Q: What does transition-state theory on r2SCAN+rVV10 (no better than guessing on published processes) give for the initial uptake of HfCl4 with no inhibitor on Ru(0001), with a quarter layer of O in hcp hollows (2×2) versus amorphous SiO2 with 4.1 OH per nm² (precursor at 10 Pa) (remark: this method missed its lab check on sticking probabilities; first steps on ideal surfaces, not a film's selectivity; one patch of a glass that a learned potential made; the slab has a lower form; this approach missed its lab check on selectivity; uptake on O-covered Ru may be too high)?
A: The log10 of the uptake rate on O-covered Ru over that on SiO2 (150 °C) is 0.0, the log10 of the uptake rate on O-covered Ru over that on SiO2 (250 °C) is 0.0 and the log10 of the uptake rate on O-covered Ru over that on SiO2 (350 °C) is 0.0.